Hf2ZrTiN4 in Cm by DFT (LDA) => DOS within ~0.2 eV of EF 0.355 states/eV per atom